DFT results

Within r2SCAN meta-GGA, Ir4 V3 W1 in Imm2 is found to have a mean distance from W to its 11 nearest neighbours of 2.678 Å. B8 Mo1 U2 W1 in Amm2 was studied in DFT (PBEsol), where its mean distance from W to its 11 nearest neighbours equals 2.396 Å.